Simulation summary

Compound; System; Method; Remark; Atomic s spin population ρs in the PAW sphere [electrons]; p component of the local spin magnetization in the PAW sphere [electrons]; Spin-up minus spin-down d occupation in the atom's PAW sphere [electrons]
amorphous InGaZnO4 of low density (4.75 g/cm³); "In atom (neighbours O at 2.04, 2.06, 2.07 and 2.09 Å; nearest metal In at 3.04 Å; 2.32 Å from the defect) at an O vacancy (charge +1; the missing O was bonded to 2 In and 1 Ga; nearest metals Ga at 1.8 Å, In at 2.3 Å, In at 2.6 Å, Zn at 2.7 Å and Ga at 3.1 Å)"; HSE06 on r²SCAN geometries; "a learned potential made the glass; this form is never the stable one in HSE06"; 0.009; 0.007; 0.005